First-principles data

Ge2La2Sn (P4/mbm), point defect La_Sn^{0}, 30-atom supercell, referenced to the pure elements by vdW-DF3-opt2 (remark: doubtful: it includes the strain energy of another functional's geometry) → E_form 0.29 eV
MgCdZnSe3 (P3m1), In substituting for Zn (site 2 of 2), 1 in 6 by DFT (r2SCAN) (remark: doubtful: the moment doesn't fit the electron count, so bands are partly filled on this k-mesh) → total spin magnetic moment of the cell 0.778 Bohr magnetons, largest atomic spin magnetic moment 0.191 Bohr magnetons
AsCaGeRu2(100) (I4mm), film thickness 4.2 Å by DFT (r2SCAN) → vacuum work function 4.27 eV
Rh2Ni3 (Immm), (001) surface, 19.2 Å film by WC → magnetization M 0.64 μB per atom